Calculated properties

formula  space group  case  method  remark  result
BaSr2Zn  I4/mmm  -  PET-MAD-S 1.6 (machine-learned potential)  -  bulk elastic modulus 14 GPa
CdBe3S3Se  Pmm2  uniaxial strain ∥ [100]: +1.5%  DFT (LDA)  -  frequency of the lowest Γ-point optical mode (negative values denote imaginary frequencies) 70.27 1/cm
Cs2Al2SeS3  Pm  -  rev-vdW-DF2  -  CBM effective mass 0.35 mₑ
SrHg2Mg2  I4/mmm  -  MACE-MPA-0 (machine-learned potential)  without LO-TO splitting  highest optical phonon frequency at Γ 209 1/cm
Zr2TiZn  P42/mmc  -  DFT-PBEsol  -  frequency of the lowest Γ-point optical mode (negative values denote imaginary frequencies) 106.2 1/cm; phonon-limited basal-plane resistivity at 300 K 42.66 μΩ cm; ρph(300 K) along c 50.31 μΩ cm; electron-phonon coupling parameter 0.512; 300 K electron mean free path 4.297 nm
ZnGa2SiAs4  I-42m  (100) plane strained biaxially by -2%  optB88-vdW  -  theoretical band gap 0.73 eV
MoAlN2  I41/amd  -  DFT-PBEsol  without LO-TO splitting  highest optical phonon frequency at Γ 699 1/cm
AgNb2B6  P6/mmm  -  PET-OMAD-S (machine-learned potential)  without LO-TO splitting  highest optical phonon frequency at Γ 860 1/cm